Within harmonic transition-state theory on r²SCAN+rVV10//rev-vdW-DF2, the reaction Al(Me-amd)(C2H5)2* → Al(C2H5)2* + Me-amd* on Al-terminated θ-CuAl2(001) (Me-amd: N,N'-dimethylacetamidinate) (remark: the same calculation in rev-vdW-DF2 missed its lab check on barriers; a lower path, on which other bonds change too, may exist; DFT didn't follow the whole path) is found to have a log10(k_f/s⁻¹) at 200 °C of -2.8, a log10(k_f/s⁻¹) at 300 °C of 0.1, a log10(k_f/s⁻¹) at 400 °C of 2.2, a log10 k_b (s⁻¹ per site, unit coverages) at 300 °C of 0.7 and a log10 of the reaction probability per gas-surface collision at 300 °C of -4.7.

the attack of aqueous F⁻, accompanied by NH4⁺, that breaks the Si–Si bond of the Si cluster model Si(OH)3-SiH3 (extra explicit H2O: 3, etchant: 1 mol/L, preassociated, mechanism: associative) was studied in LC-ωPBE-D3(BJ)/SMD//B3LYP-D4 (remark: this method missed its lab check), where its ΔG_PC relative to isolated reactants (T = 25 °C) equals -77.5 kJ mol⁻¹.

An In atom (bonded to 6 O at 2.08 to 2.61 Å) in amorphous In-Ga-Zn-O (In:Ga:Zn = 2:2:1) (defect-free quenched configuration #8) was studied in LAK on r²SCAN geometries (remark: such values missed their lab check, which had only other elements; a learned potential made the glass), where its ¹¹⁵In quadrupolar coupling constant C_Q equals -203 MHz.

Ag_Ru at an edge ⟨a⟩ dislocation with a prismatic glide plane in Ru in P6_3/mmc (b = 1/3⟨11-20⟩, line direction [0001], slip plane (1-100), one defect per 8.5 Å of dislocation line) was studied in DFT-PBEsol (remark: the same calculation in r2SCAN missed its lab check in other metals), where its defect–dislocation binding energy, positive for attraction equals 1.50 eV.

An O atom (bonded to 1 In, 2 Ga and 1 Zn; 2.88 Å from the defect) at an O vacancy holding one H (charge -1; as H on metal; the missing O was bonded to 1 In, 1 Ga and 1 Zn; nearest metals Ga at 1.8 Å, Zn at 2.1 Å, In at 2.7 Å, In at 3.0 Å and Zn at 3.0 Å) in amorphous In-Ga-Zn-O (In:Ga:Zn = 5:1:6) was studied in LAK on r²SCAN geometries (remark: such values missed their lab check; a learned potential made the glass; it may ionize in a larger cell; metals trap two of the electrons, and in HSE06 such forms are almost never as stable as charge +1; includes a lasting rearrangement of the glass), where its ¹⁷O quadrupolar coupling constant C_Q equals 2.75 MHz.

The reaction O-H* + Ru(dmpd)2 → O-Ru(dmpd)* + Hdmpd (Ru(dmpd)2 = bis(2,4-dimethylpentadienyl)ruthenium) on amorphous WO3 with 4.1 OH per nm² (a model of tungsten's native oxide) (1.46 nm² cell, gas at 10 Pa) was studied in transition-state theory on r²SCAN+rVV10 (remark: not checked against measurements; one patch of a glass that a learned potential made), where its E_a for desorption of the gaseous product (Arrhenius, 250 °C) equals 0.99 eV, its log10(ν_des / s⁻¹) of the gaseous product at 250 °C equals 19.9 and its base-10 logarithm of the product desorption rate constant in s⁻¹ at 250 °C equals 10.4.

The band of the antisymmetric Si-H stretch of SiH3 bonded to Si (one mode per cell) at the reacting site after the step SiH4(g) → SiH3* + H* (at the two atoms of one dimer (bare Si and bare Si)) on clean Si0.5Ge0.5(001)-2×1 (simulation cell of 2.5 nm²) was studied in rev-vdW-DF2 (remark: the product may have lower forms), where its harmonic frequency equals 2143 1/cm.

Bis(ethylcyclopentadienyl)ruthenium adsorbed on a full inhibitor layer of aniline (bound by aniline → C6H6N* + ½ H2; 2.0 per nm²), less one molecule per cell, on bare W(110) (1.48 nm² cell) was studied in rev-vdW-DF2//r²SCAN+rVV10 (remark: not checked against measurements), where its E_ads of the molecule (negative = bound) equals -2.95 eV.

The etch step (*N)2(*NH)SiF + HF(g) → (*N)(*NH)SiF2 + *NH (HF breaking the Si-N back bond (to *N)) on β-Si3N4(0001) with 6.0 OH and 6.0 NH per nm² (1.50 nm² cell) was studied in HSE06-D3(BJ)//r²SCAN+rVV10 with a CCSD(T) cluster correction (remark: not checked against measurements; the surface is metastable, as it has a lower form), where its E_ads of the reactant (negative if bound) equals -0.44 eV and its reaction energy from separated reactants to product equals 0.27 eV.

C on S's site in free-standing monolayer WSSe (Janus 2H) was studied in r²SCAN+rVV10 + spin-orbit coupling (remark: such values missed their lab check), where its (-1/0) charge transition level above the VBM equals 1.00 eV, its (-1/0) charge transition level below the CBM equals 0.58 eV, its defect level ε(0/-1) with respect to the vacuum level equals -4.42 eV, its (-2/-1) charge transition level above the VBM equals 2.14 eV, its (-2/-1) charge transition level below the CBM equals -0.56 eV and its defect level ε(-1/-2) with respect to the vacuum level equals -3.28 eV.

Within scalar-relativistic r²SCAN, the isolated neutral Rh–Au diatomic system (unrestricted formalism, lowest electronic state obtained) (remark: spin-contaminated, so the true ground state's may differ) is found to have a net number of unpaired spins at a separation of 0.45 Å of 2 and a net number of unpaired spins at a separation of 0.6 Å of 0.00.

Within ωB97M(2)//PBE0-D3(BJ), the gas-phase reaction HfCp2Me2 + H2O → HfCpMe2(OH) + CpH (remark: not checked against measurements; the barrier from the reactants' complex may be much higher) is found to have an enthalpy of activation at 298 K (one step, relative to separated reactants) of 101.4 kJ mol⁻¹.

the isolated neutral He–Ti diatomic system (lowest-energy electronic solution found, vs. two non-interacting atoms) was studied in scalar-relativistic Hartree-Fock (remark: not checked against measurements), where its interatomic potential at 2 Å equals 0.871 eV, its interatomic potential at 2.2 Å equals 0.640 eV and its interatomic potential at 2.4 Å equals 0.470 eV.

the surface reaction RhCl(PF3)2* + Zn* ⟶ Rh(PF3)2* + ZnCl* on the Rh(111) slab was studied in rev-vdW-DF2 (remark: the saddle is only one stage's, and another may be higher; DFT didn't follow the whole path), where its Rh–Cl distance in the transition state, breaking bond equals 2.53 angstrom, its r(Cl···Zn) of the newly forming bond in the transition structure equals 3.49 angstrom, its magnitude of the TS imaginary frequency with the slab atoms held fixed equals 48 1/cm, its q_Bader(ads) at the TS equals 0.01 e and its ZPVE correction to the forward barrier height equals 0.00 eV.

The removal of one surface atom as Cu(g) on copper (111) surface, bare before adsorption, with 4.6 × 10¹⁴ F atoms/cm² adsorbed (cell area 0.66 nm²) was studied in RPBE//r²SCAN+rVV10 (remark: not checked against measurements; an upper bound), where its removal energy at the easiest site found, with any ligands taken from the surface equals 3.18 eV.

the loss of one Br atom from adsorbed MoO2Br2 to the Mo(111) surface, leaving MoO2Br* and Br* was studied in optB88-vdW//rev-vdW-DF2 (remark: the same calculation in rev-vdW-DF2 missed its lab check; the barrier may be too low, as DFT didn't follow the whole path; it probably has a faster way to split), where its energy barrier for the surface reaction from the adsorbed initial state equals 0.06 eV and its transition-state level on the energy profile, with the gas-phase reactant as zero equals -6.28 eV.

Within PBEsol (partly with r²SCAN force constants) + T-matrix and Boltzmann transport, Co on Al's site in α-Al2O3 in R-3c (charge -1, 3 unpaired electrons, no free-carrier scattering, 1e20 defects/cm³, averaged over directions) (remark: the same calculation in r2SCAN missed its lab check on dopants that give free carriers; the defect's scattering is probably a little low; leaves out scattering by the defect's spin or reorientation) is found to have a drop in κ_lat at T = 300 K of 17 % and an added lattice thermal resistivity Δ(1/κ_L) at 300 K of 5.7 m K/kW.

Within DFT-PBEsol, polar orthorhombic (Pca21) ZrO2 with Fe on 6.25% of the cation sites and compensating vacancies on 1.56% of the O sites (stress-free, one quasi-random Zr30Fe2O63 cell) (remark: not checked against measurements) is found to have a unit-cell parameter a of 5.245 angstrom, a lattice constant b of 5.038 angstrom and a lattice constant c of 5.070 angstrom.

Within optB88-vdW//r²SCAN+rVV10, the reaction O-[C4H12NSi]* + Hf(OiPr)4 → O-Hf(OiPr)3* + [C4H12NSi]OiPr (Hf(OiPr)4 = tetraisopropoxohafnium) at a full inhibitor layer of bis(dimethylamino)dimethylsilane (bound by SiMe2(NMe2)2 + H* → SiC4H12N* + C2H7N; 2.1 per nm²), less one molecule per cell, on a-SiO2 with a surface OH coverage of 4.1 per nm² (supercell area of 1.45 nm²) (remark: not checked against measurements; an unconfirmed saddle; one patch of a glass that a learned potential made; the reference layer relaxed to a lower form; the slab has a lower form) is found to have a transition-state energy relative to the separated reactants of 0.09 eV.

Within DFT-PBEsol, S substituting for Co at the coincidence interface of Si-terminated CoSi2(111) with Ta-terminated WC-type TaN(0001) (one solute atom per 0.86 nm², with TaN strained -2.2% and -2.2% to fit a 7:12 surface-cell match at 10.9° rotation) (remark: the same calculation in r2SCAN missed its lab check; an idealized interface, with no sites tried inside the TaN; the conductor would break within itself first) is found to have a Rice-Wang strengthening energy per solute atom (positive = strengthening, negative = embrittling), solute remaining on the CoSi2 surface of -1.82 eV.

Within scalar-relativistic MP2, the isolated neutral O–Si diatomic system (lowest-energy electronic solution found, vs. two non-interacting atoms) (remark: not checked against measurements) is found to have an interatomic potential at 0.35 Å of 786.8 eV, an interatomic potential at 0.4 Å of 554.0 eV, an interatomic potential at 0.45 Å of 400.9 eV, an interatomic potential at 0.5 Å of 298.0 eV, an interatomic potential at 0.6 Å of 177.6 eV and an interatomic potential at 0.7 Å of 114.0 eV.

Within DFT-HSE06, substitutional Fe at the In site with added H near the interface between amorphous Al2O3 and bixbyite In2O3(001) (in bixbyite In2O3, 3.7 Å from interface 1) (remark: one site in one model; not checked against measurements) is found to have a binding energy E_b referenced to an isolated H atom, positive for a bound state, with the defect charge unchanged at +1 of 4.60 eV, a binding energy E_b referenced to an isolated H atom, positive for a bound state, with the defect charge unchanged at 0 of 2.37 eV, an E_bind referenced to a free H atom (Fermi energy at the VBM of bixbyite-phase In2O3, positive if favorable) of 4.60 eV, an E_bind(H) (isolated-atom reference, exothermic positive, E_F at midgap of bixbyite In2O3) of 3.83 eV and an energy cost of removing the bound H as a free atom with E_F at the conduction band edge of bixbyite-phase In2O3 of 2.53 eV.

ZnEt2 adsorbed on bare Cu2O(111) (intact molecule, surface coverage 0.81 nm^-2) was studied in HSE06-D3//r²SCAN+rVV10 (remark: not checked against measurements; at best metastable, as a reacted form is lower in r2SCAN+rVV10), where its E_ads (negative for stable adsorption) equals -2.04 eV.

Within CCSD(T)//PBE0-D3(BJ), the gas-phase reaction BiMe2I → BiMe2 + I (remark: not checked against measurements) is found to have a bond dissociation enthalpy, ΔH_298 of 219.2 kJ mol⁻¹.

Within DFT-PBEsol, Mo_5 on TiN(111) whose next N layer is fully replaced by O (best structure from the search, no reaction with the substrate) (remark: the same calculation in r2SCAN+rVV10 missed its lab check; an idealized termination) is found to have a cluster binding energy per atom vs. separated adatoms on the surface (positive = bound) of 0.57 eV, a binding energy of one atom to the rest of the adsorbed cluster, relative to an isolated adatom (positive if bound) of 0.95 eV, a formation energy per atom with respect to bulk metal of 2.56 eV, an average energy per atom needed to remove all atoms of the cluster from the surface to vacuum as free atoms of 4.56 eV and a splitting energy into 3-atom + 2-atom adsorbed clusters of 2.78 eV.

A Cl atom (bonded to Cl, and to O of the surface) of intact adsorbed Cl2 on InGaZnO4 (amorphous, bare surface) (adsorbed at an areal density of 0.86/nm²) was studied in HSE06 ΔSCF on r²SCAN+rVV10 geometries (remark: its lab check passed, but had no case like this; one small patch, and a learned potential made the glass; partly dissociated, with a bond stretched by over 18%; at best metastable, as a reacted form is lower; less sure, as electrons probably drifted into a level that the hole pulls down), where its Cl 2p3/2 core-electron binding energy (CEBE) from the adsorbate-free substrate's vacuum level on a scale anchored to one measured line equals 206.59 eV.

Within ωB97X-D3(BJ), gaseous AlCl3(thf)⁺ (doublet, cation of: trichloro(tetrahydrofuran)aluminium) is found to have a Hirshfeld charge on Al of 0.51 e, a minimum Hirshfeld charge on a single Cl atom of -0.13 e, a maximum Hirshfeld atomic charge q_max(Cl) of 0.07 e, a Hirshfeld charge on the tetrahydrofuran ligand of 0.49 e, a Hirshfeld N_α − N_β for the Al atom of 0.01 and a lowest Hirshfeld spin population on a single Cl atom of 0.00.

Within ωB97M-V//ωB97X-D3(BJ), the gas-phase reaction e + CF2Br2 → CF2Br + Br⁺ + 2e is found to have a minimum energy thermochemically required for the reaction at 0 K of 14.42 eV.

the reaction AlF* → Al* + F* on Al-terminated γ-TiAl(110) was studied in harmonic transition-state theory on rev-vdW-DF2 (remark: this method missed its lab check on barriers; the saddle has no imaginary mode on a rigid slab), where its log10(k_f/s⁻¹) at 200 °C equals 3.1, its log10(k_f/s⁻¹) at 300 °C equals 4.7, its log10(k_f/s⁻¹) at 400 °C equals 5.9, its log10 k_b (s⁻¹ per site, unit coverages) at 300 °C equals 12.0 and its log10 of the reaction probability per gas-surface collision at 300 °C equals 0.0.

Within transition-state theory on r²SCAN-D4//PBE0-D3(BJ), the gas-phase reaction SiH2Cl2 → SiCl2 + H2 (remark: not checked against measurements) is found to have a log10[k∞(200 °C)/s⁻¹] of -18.7, a log10[k∞(300 °C)/s⁻¹] of -13.0 and a log10[k∞(400 °C)/s⁻¹] of -9.0.

the gas-phase dissociation Si(GeH3)F3 → Si(GeH3)F2 + F was studied in PBE0-D3(BJ)//ωB97X-D3(BJ) (remark: not checked against measurements), where its bond dissociation energy (BDE) at 0 K equals 6.54 eV.

Within RPBE//rev-vdW-DF2, *SiHBr3 → *SiHBr2 + *Br on Mo3Si(110) (Si-terminated) (remark: not checked against measurements) is found to have a reaction energy for separately adsorbed reactants and products of -1.06 eV.